Calculated properties

[DFT-LDA] Ca4LaB3O10 (Cm), Cl substituting for O (site 2 of 6), 1 in 20: total magnetic moment per cell = 1 Bohr magnetons, highest spin moment of any atom = 0.205 Bohr magnetons
[r2SCAN+rVV10] Na2MnGeO4 (No. 7), substitutional copper on the manganese site, 1 out of 4: total magnetic moment per cell = 15.96 Bohr magnetons, highest spin moment of any atom = 4.166 Bohr magnetons
[PBEsol+SOC] 15R-carborundum, substitutional lithium on the silicon site (site 3 of 5), 1 out of 35: total magnetic moment per cell = 3 Bohr magnetons, highest spin moment of any atom = 0.261 Bohr magnetons, magnitude of the largest atomic orbital magnetic moment = 0.000 Bohr magnetons
[r2SCAN+D3(BJ)] Ba2Lu2O5 (No. 46), neutral interstitial lithium, 36 atoms per supercell: total magnetic moment per cell = 1 Bohr magnetons, highest spin moment of any atom = 0.024 Bohr magnetons
[MS1] Mn2CoAl (No. 216), substitutional indium on the aluminum site, 1 out of 8: total magnetic moment per cell = 64 Bohr magnetons, highest spin moment of any atom = 3.584 Bohr magnetons
[r2SCAN+D3(BJ)] Zr2Sn3S5Se5 (No. 156), substitutional chlorine on the sulfur site (site 3 of 5), 1 out of 15 (remark: doubtful: the moment doesn't fit the electron count, so bands are partly filled on this k-mesh): total magnetic moment per cell = 0.624 Bohr magnetons, highest spin moment of any atom = 0.115 Bohr magnetons
[GAM] orthorhombic SiS2 (Ibam), V substituting for Si, 1 in 12: total magnetic moment per cell = 0.999 Bohr magnetons, highest spin moment of any atom = 1.152 Bohr magnetons
[HSE06 hybrid DFT] Cd5SSe4 (I-4), neutral Cd vacancy (next to 1 S and 3 Se), 30-atom cell (remark: doubtful): total magnetic moment per cell = 1.997 Bohr magnetons
[GGA-PBEsol] alpha-uranyl oxide (No. 164), substitutional phosphorus on the oxygen site (2-fold site), 1 out of 27: total magnetic moment per cell = 1 Bohr magnetons, highest spin moment of any atom = 0.336 Bohr magnetons
[GGA-PBEsol] RuRhCo (No. 156), substitutional manganese on the rhodium site, 1 out of 9 (remark: doubtful): total magnetic moment per cell = 14.69 Bohr magnetons
[SCAN+rVV10] NiAs-type scandium monotelluride, substitutional manganese on the scandium site, 1 out of 18 (remark: doubtful): total magnetic moment per cell = 3.204 Bohr magnetons
[r2SCAN meta-GGA] Ga2Al6As5Sb3 (No. 8), neutral arsenic-on-gallium antisite defect (next to 2 As and 2 Sb), 32 atoms per supercell: total magnetic moment per cell = 0.000 Bohr magnetons, highest spin moment of any atom = 0.000 Bohr magnetons
[PBEsol+SOC] NiAs-type magnesium telluride, substitutional germanium on the tellurium site, Ge doping level: 2.78%: total magnetic moment per cell = 1.968 Bohr magnetons, highest spin moment of any atom = 0.405 Bohr magnetons, magnitude of the largest atomic orbital magnetic moment = 0.008 Bohr magnetons
[r2SCAN+rVV10] MnTe2S6 (No. 12), neutral tellurium monovacancy, 27 atoms per supercell: total magnetic moment per cell = 7.002 Bohr magnetons, highest spin moment of any atom = 3.145 Bohr magnetons
[MS-PBEl] tetragonal strontium molybdate(VI), substitutional tantalum on the molybdenum site, 1 out of 4: total magnetic moment per cell = 1 Bohr magnetons
[mTASK] tantalum(V) oxide (No. 59), substitutional chromium on the tantalum site, Cr doping level: 25%: total magnetic moment per cell = 1.002 Bohr magnetons, highest spin moment of any atom = 1.385 Bohr magnetons
[GGA-PBEsol] Ca6TiO8 (No. 225), neutral interstitial copper, 30 atoms per supercell (remark: doubtful): total magnetic moment per cell = 0.334 Bohr magnetons, highest spin moment of any atom = 0.059 Bohr magnetons
[HSE06 hybrid DFT] TlBr2I (No. 194), substitutional tellurium on the iodine site, 1 out of 8: total magnetic moment per cell = 1 Bohr magnetons, highest spin moment of any atom = 0.614 Bohr magnetons
[AM05] Ga4Al4N7P (No. 8), neutral nitrogen monovacancy (site 7 of 7), 32 atoms per supercell (remark: doubtful): total magnetic moment per cell = 0.345 Bohr magnetons, highest spin moment of any atom = 0.034 Bohr magnetons
[r2SCAN meta-GGA] ScGeNbO6 (No. 102), neutral germanium monovacancy, 36 atoms per supercell (remark: doubtful): total magnetic moment per cell = 4 Bohr magnetons
[GGA-PBEsol] Sr3VN3 (No. 63), neutral nitrogen monovacancy (site 1 of 2), 28 atoms per supercell: total magnetic moment per cell = 1 Bohr magnetons
[r2SCAN meta-GGA] fergusonite lanthanum orthoniobate (No. 15), substitutional barium on the lanthanum site, 1 out of 4: total magnetic moment per cell = 1 Bohr magnetons, highest spin moment of any atom = 0.084 Bohr magnetons
[r2SCAN+rVV10] TiMnRhSn (F-43m), Fe substituting for Mn, 1 in 8 (remark: doubtful: the moment doesn't fit the electron count, so bands are partly filled on this k-mesh): total magnetic moment per cell = 23.15 Bohr magnetons, highest spin moment of any atom = 3.804 Bohr magnetons
[r2SCAN+D3(BJ)-ATM] KYRuH6 (No. 216), neutral yttrium-on-ruthenium antisite defect, 72 atoms per supercell: total magnetic moment per cell = 1 Bohr magnetons, highest spin moment of any atom = 0.147 Bohr magnetons